compound	case	functional	remark	result
hydroxylated monoclinic HfO2(001), with 7.6 bridging OH per nm²	one impact of a neutral 25 eV Ar atom, incident along the normal, aimed at a point 0.1 Å from the highest Hf atom, on a line that passes 1.83 Å from O at the top and 1.78 Å from O 0.3 Å below the top, slab at 0 K	r2SCAN molecular dynamics	not checked against measurements; one trajectory, not a mean	final kinetic energy of the scattered Ar atom 11.94 eV; percentage of initial kinetic energy retained by the reflected argon 47.8 %; angle of reflection θ_r of Ar relative to the normal 33 deg; angular deflection of the scattered argon from its initial direction 147 deg
clean TiN(100)	one impact of a neutral 50 eV Ar atom, normal incidence, aimed at a point 0.1 Å from the middle of the widest gap between the top atoms, trajectory passing 1.40 Å and 1.58 Å from two topmost N atoms, slab at 0 K	r2SCAN molecular dynamics	not checked against measurements; one trajectory, not a mean	final kinetic energy of the scattered Ar atom 8.00 eV; percentage of initial kinetic energy retained by the reflected argon 16.0 %; angle of reflection θ_r of Ar relative to the normal 6 deg; angular deflection of the scattered argon from its initial direction 174 deg
bare MgO(100)	one impact of a neutral 15 eV Ar atom, incident along the normal, aimed at a point 0.1 Å from the highest Mg atom, on a line that passes 0.10 Å from Mg at the top and 0.09 Å from O 2.1 Å below the top, slab at 0 K	r2SCAN molecular dynamics	not checked against measurements; the total energy wasn't well conserved; one trajectory, not a mean	final kinetic energy of the scattered Ar atom 3.33 eV; percentage of initial kinetic energy retained by the reflected argon 22.2 %
unpassivated a-Al₂O₃	one impact of a neutral 25 eV Ar atom, normal incidence, impact line 0.79 Å from an O atom 0.6 Å below the top and 0.88 Å from an Al atom 1.2 Å below the top, slab at 0 K	r2SCAN molecular dynamics	not checked against measurements; one trajectory, not a mean; a learned potential made the glass	final kinetic energy of the scattered Ar atom 1.69 eV; percentage of initial kinetic energy retained by the reflected argon 6.8 %; angle of reflection θ_r of Ar relative to the normal 52 deg; angular deflection of the scattered argon from its initial direction 128 deg
initially bare Si(100), with buckled dimers (p(2×2)), after adding 13.5 F per nm²	one impact of a neutral 75 eV Ar atom, incident along the normal, aimed at a point 0.1 Å from the highest Si atom, on a line that passes 1.30 Å from F 0.8 Å above the top and 1.50 Å from F 0.6 Å above the top, slab at 0 K	PBEsol molecular dynamics	not checked against measurements; one trajectory, not a mean	final kinetic energy of the scattered Ar atom 1.10 eV; percentage of initial kinetic energy retained by the reflected argon 1.5 %